{"formula": "triclinic NbNaI5Cl", "sg": "#1", "xc": "PBEsol", "remark": "doubtful", "average electron effective mass [m₀]": 0.91}
{"formula": "Ba2HfS4", "sg": "Pbam", "xc": "mBEEF", "average electron effective mass [m₀]": 0.61}
{"formula": "rhombohedral CS14", "sg": "#166", "case": "at a pressure of 1 GPa", "xc": "LDA", "average electron effective mass [m₀]": 0.55}
{"formula": "orthorhombic SnPbSSe", "sg": "#25", "xc": "rVV10", "average electron effective mass [m₀]": 0.13}
{"formula": "KAsZr2O6", "sg": "Amm2", "case": "at 6 GPa", "xc": "PBEsol", "average electron effective mass [m₀]": 0.95}
{"formula": "3C-silicon carbide", "experiment": "electron mass = 0.31 m_e (zincblende)", "xc": "PBEsol", "average electron effective mass [m₀]": 0.29}
{"formula": "delafossite copper indium oxide", "sg": "#166", "case": "+3.38% shear deformation between [0001] and [11-20]", "xc": "HSE06", "average electron effective mass [m₀]": 0.46}
{"formula": "monoclinic C18H12N2Se2", "sg": "#5", "xc": "rVV10", "remark": "doubtful", "average electron effective mass [m₀]": 1.65}
{"formula": "monoclinic C12H6Te6", "sg": "#15", "xc": "r²SCAN+D3(BJ)", "remark": "doubtful", "average electron effective mass [m₀]": 1.42}
{"formula": "tetragonal ordered AlP0.2Sb0.8", "sg": "#82", "case": "at a pressure of 3 GPa", "xc": "PBEsol", "remark": "doubtful", "average electron effective mass [m₀]": 0.31}
{"formula": "trigonal ordered Cd0.5Zn0.5S0.75Se0.25", "sg": "#156", "xc": "GLLB-SC", "average electron effective mass [m₀]": 0.16}
{"formula": "thortveitite-type indium disilicate", "case": "[001] axis strained by +1.6%, remaining dimensions unchanged", "xc": "r²SCAN", "average electron effective mass [m₀]": 0.37}